First-principles data

We ran r2SCAN ΔSCF on r2SCAN+rVV10 geometries on a surface Cu atom (bonded to 7 Cu, and to Si of the adsorbate; level with the adsorbate-free surface's top heavy atom; one of 2 alike) beside the adsorbed product of the step SiH2Cl2 → SiH2Cl* + Cl* on Cu(110) (clean surface) (areal coverage of 0.93 per square nanometer) (remark: its lab check passed, but had no case like this; the product may have lower forms) and found that its core-level Cu 2p3/2 binding energy (from the Fermi level, calibrated to one measured line) is 932.59 eV, its core-level Cu 2p3/2 binding-energy shift (relative to the substrate's own line) is -0.21 eV, its initial-state part of the Cu 2p3/2 shift (relative to the substrate's own line) is -0.48 eV and its final-state (screening) part of the Cu 2p3/2 shift (relative to the substrate's own line) is 0.27 eV.